Computed values

According to DSH+SOC, thortveitite-type Sc2Ge2O7 [C2/m] (+1.5% biaxial strain in the (100) plane) has a calculated energy gap of 7.81 eV.
According to LDA, NaNbO₂ [P6₃/mmc] has a calculated energy gap of 1.39 eV.
According to GGA-PBEsol, KIrS2 [R-3m] has a calculated energy gap of 1.13 eV.
At the r2SCAN+rVV10 level, AgAuS [P2₁/m] shows a calculated energy gap of 0.42 eV.
At the HSE level, BeZn₂HgTe₄ [P-42m] shows a calculated energy gap of 1.65 eV.
At the HSE level, GaAl₃AsBi₃ [P3m1] (lattice fixed to that of GaAl₃AsSb₃) shows a calculated energy gap of 0.00 eV.
According to GGA-PBEsol, Si₂GeSn [R3m] has a calculated energy gap of 0.00 eV.
According to HSE, CaLaZnIn [Imm2] has a calculated energy gap of 0.00 eV.
According to HSE, SrCaZr₂O₆ [Imm2] (lattice fixed to that of SrCaTi₂O₆) has a calculated energy gap of 5.65 eV.
At the HISS level, WMoIrAl [Pmmm] shows a calculated energy gap of 0.00 eV.
According to HSE, Pt₄Pd [R-3m] has a calculated energy gap of 0.00 eV.
At the SCAN+rVV10 level, Ga₂SnPbSe₂ [R3m] shows a calculated energy gap of 0.00 eV.